Calculated properties

isolated slab with 6 metal-atom layers built from bulk P42/nmc ZrO2 in the (110) orientation, indices referred to a 3.6 × 3.6 × 5.2 Å cell, 1 O adsorbed as peroxide per 26 Å² surface cell on each side by r2SCAN+rVV10 (remark: not checked against measurements; it may have no barrier to the lower form; only metastable) -> effective coordination number in cation layer 1 (counted from the surface, mean of both faces) 5.9, effective coordination number in cation layer 2 (counted from the surface, mean of both faces) 6.7, effective coordination number in cation layer 3 (counted from the surface, mean of both faces) 6.5
unsupported 6-cation-layer (111) slab cleaved from ferroelectric o-HfO2 (Pca21), bulk polarization along c, 1×2 supercell, OH⁻ on the positive termination and H⁺ on the negative one, each at a coverage of 2 per 90 Å² cell by r2SCAN+rVV10 (remark: not checked against measurements) -> effective coordination number in cation layer 1 (counted from the polarization's positive face) 6.1, effective coordination number in cation layer 2 (counted from the polarization's positive face) 6.8, effective coordination number in cation layer 3 (counted from the polarization's positive face) 6.8, effective coordination number in cation layer 4 (counted from the polarization's positive face) 6.8, effective coordination number in cation layer 5 (counted from the polarization's positive face) 6.8, effective coordination number in cation layer 6 (counted from the polarization's positive face) 5.9
freestanding Hf0.5Zr0.5O2 membrane with (-111) faces and 3 cation layers, derived from the monoclinic P21/c polymorph, Hf planes alternating with Zr planes, H2O coverage: 4 per 44 Å² cell on each face by r2SCAN+rVV10 (remark: not checked against measurements) -> effective coordination number in cation layer 1 (counted from the surface, mean of both faces) 6.7, effective coordination number in cation layer 2 (counted from the surface, mean of both faces) 6.8